Simulation summary

| formula | space group | system | method | remark | maximum zone-center phonon frequency (no LO-TO splitting) [1/cm] |
|---|---|---|---|---|---|
| Ge₂SSnTe₂ | P3m1, No. 156 | at 1 GPa | PBEsol | without LO-TO splitting | 209 |
| ordered In₀.₅Ga₀.₅Sb | P-4m2, No. 115 | shear strain of +5.4% between the [110] and [001] directions | PET-MAD-S 1.6 (machine-learned potential) | without LO-TO splitting | 213 |
| SnTaTi₂ | Cmcm, No. 63 | - | HSE06 | without LO-TO splitting | 298 |
| GaPS₂Y₄ | P2/m, No. 10 | - | PET-OMat-S (machine-learned potential) | without LO-TO splitting | 292 |
| BeCd₄MgSe₂Te₄ | C2, No. 5 | under uniaxial strain of +2% in the [010] direction, other dimensions fixed | r2SCAN | without LO-TO splitting | 391 |
| I₂Rb | I4/mmm, No. 139 | - | PBEsol | without LO-TO splitting | 161 |
| ordered SrAs₀.₂₅P₂.₇₅ | P1, No. 1 | - | PET-OMat-S (machine-learned potential) | without LO-TO splitting | 446 |
| Ga2Se2S | Cm | -4.5% biaxial strain in the (100) plane | rVV10 | without LO-TO splitting | 351 |